Within r2SCAN, a sulfur divacancy in zinc-blende ZnS (F-43m) (charge 0, atom: Zn with 3 S at 2.26 to 2.27 Å, 2.7 Å from the defect) is found to have a Bader charge of Zn (ground state) of 0.88 e and a change in the Bader charge of Zn (from the perfect crystal) of -0.06 e.
Within DD-r2SCAN, Ca on Hf's site next to a vacancy of O in monoclinic HfO2 (P21/c) (on the O site with 3 Hf neighbours at a mean 2.08 Å, net spin 1 μB at charge -1 and 0 μB at charge -2, in a metastable form at charge -2) (remark: such values missed their lab check) is found to have a vertical emission energy if radiative (electron capture at charge -1) of 0.19 eV and a vertical photoionization energy (electron release from charge -2) of 2.05 eV.
Within HSE06 on r2SCAN geometries, a Ga atom (bonded to 4 O at 1.84 to 1.93 Å) in amorphous oxide with a metal composition of In:Ga:Zn = 2:3:1 (defect-free, quenched sample 6) (remark: such values missed their lab check; a learned potential made the glass) is found to have a quadrupole coupling C_Q of ⁷¹Ga of 26.1 MHz.
Al(CH3CH(CH2)CH3)2Cp adsorbed on Al-terminated NiAl(100) was studied in detailed balance with unit sticking on optB88-vdW//rev-vdW-DF2 (remark: the same calculation in rev-vdW-DF2 missed its lab check on binding energies; a bond is so stretched that an adsorbate may be little more than its pieces; an adsorbate's ring lies on the surface, and has nearly left its metal), where its log10 of the desorption rate constant in s⁻¹ (200 °C) equals -12.9, its log10 of the desorption rate constant in s⁻¹ (300 °C) equals -7.0 and its log10 of the desorption rate constant in s⁻¹ (400 °C) equals -3.0.